First-principles data

ωB97M-V//ωB97X-D3(BJ) gives gaseous SiH3Cl (name: chlorosilane) an ionization energy without geometry relaxation of 11.62 eV and a first adiabatic ionization energy of 11.20 eV.
PBE0-D3(BJ)//ωB97X-D3(BJ) predicts that gaseous Mo(CO)4(CNMe) (name: tetracarbonyl(methyl isocyanide)molybdenum) has an ionization energy without geometry relaxation of 7.62 eV.